Formula	Symmetry	Theory	Result
NbPd4Zn5	P4/mmm	r2SCAN	bandwidth of hyperbolic dispersion 0.00 eV; mean imaginary part of the interband dielectric function from 800 to 2500 nm 43
TaRuAs	Pnma	r2SCAN	5d-projected local density of states at the Fermi level per eV per tantalum atom 0.32; 4d-projected local density of states at the Fermi level per eV per ruthenium atom 0.26; 4s-projected local density of states at the Fermi level per eV per arsenic atom 0.006; 4p-projected local density of states at the Fermi level per eV per arsenic atom 0.031
YZn3Si	I4mm	r2SCAN	density of states at the Fermi level 0.18 per eV per atom
NiSeO4	C2/c	r2SCAN+U	K/G 1.40; longitudinal acoustic velocity 3.49 km/s; transverse acoustic velocity 2.11 km/s; average sound velocity 2.33 km/s; Debye temperature 289 K; lower limit of lattice thermal conductivity 0.74 W m⁻¹ K⁻¹
Li3PuCl8	R-3m	HSE06	theoretical Eg 1.11 eV
SrBeF4	P21/c	r2SCAN	r2SCAN band gap without spin-orbit coupling 8.62 eV
ZrPdZnAl	F-43m	r2SCAN	theoretical Eg 0.00 eV
Zr2Rh4In3	C2/m	r2SCAN	4d-projected local density of states at the Fermi level per eV per zirconium atom 0.36; 4d-projected local density of states at the Fermi level per eV per rhodium atom 0.28; 5s-projected local density of states at the Fermi level per eV per indium atom 0.026; 5p-projected local density of states at the Fermi level per eV per indium atom 0.21
Cd3PI2Cl	Pm	HSE06	theoretical smallest valence-to-conduction band separation at the same k-point 2.14 eV; theoretical Eg (with SOC) 2.10 eV; theoretical minimum direct band gap with spin-orbit coupling 2.10 eV
C6H8Cl2O4Pb2	P21/c	r2SCAN+rVV10 shifted to the HSE06 gap	direct-transition absorption onset at α = 1 × 10⁴ cm⁻¹ 5.10 eV; theoretical absorption onset relative to the band gap 0.15 eV; direct-transition absorption onset at α = 10 × 10⁴ cm⁻¹ 5.19 eV; 589 nm absorption coefficient due to k-conserving transitions 0.00 per μm; theoretical maximum power conversion efficiency of a 0.5 μm thick solar cell from direct absorption 0.0 %
Ca5ScZn6	Cmmm	r2SCAN	density of states at the Fermi level 0.59 per eV per atom
Cs2Sm2ZrS6	C2/m	r2SCAN+rVV10	energy spacing of the two uppermost valence bands 0.00 eV
YAu2Si	Pnma	r2SCAN	bulk modulus 121 GPa
YMg4Au2	P42/mnm	r2SCAN	optical absorption per unit volume of a small spherical particle in water between 400 and 700 nm 21 μm²/μm³; optical absorption per unit volume of a small spherical particle in water between 700 and 1350 nm 3.5 μm²/μm³
Ba3P2	I-42d	r2SCAN+rVV10	minimum Ba–P interatomic distance 3.11 Å
Mg3ZrAg4	P4/mmm	r2SCAN	magnetization M 0.10 μB/atom